compound	space group	theory	average DOS within approximately ±0.2 eV of the Fermi level [states/eV per atom]
thorium zinc carbide (ThZn<sub>4</sub>C<sub>4</sub>)	I4/m, #87	PBEsol	0.760